Ta4Mo3 [I4/mmm], neutral Mo vacancy (site 2 of 2), 35-atom cell, Mo-rich by GAM (remark: doubtful: it includes the strain energy of another functional's geometry) => defect formation energy 4.85 eV
ordered Ga0.625Al0.375Se0.5S0.5 [P3m1], neutral Al_Ga center (site 2 of 5), 48-atom cell, μi = μi(pure element) by MACE-MPA-0+D3(BJ) (machine-learned potential) => defect formation energy -0.20 eV
Ni4AlGe [Pmc21], neutral Ni vacancy (next to 3 Al, 2 Ge and 8 Ni), 24-atom cell, from the pure elements by HSE06 hybrid DFT (remark: doubtful: it includes the strain energy of another functional's geometry) => defect formation energy 1.07 eV
SnGeSi12 [R3m], neutral Si_Sn center, 56-atom cell, μi = μi(pure element) by DFT (PBEsol) => defect formation energy -0.69 eV